DFT results

## trigonal S4 Te2 Zr3 [P3m1], -3% (0001) biaxial strain, out-of-plane dimension fixed
r2SCAN+D3(BJ) results
remark: without LO-TO splitting
highest zone-center phonon: 353 cm-1